First-principles data

Crystal & Case & Functional & Remark & Solute segregation energy, referenced to a substitutional site in bulk Mo (negative values favour segregation) [eV] \\
\hline
tin at the Σ9 (114)[1-10] symmetric tilt grain boundary in bcc molybdenum & substituting for Mo 2.9 Å from the boundary plane, one solute atom per 0.84 nm² & r²SCAN & this method missed its lab check & -0.28 \\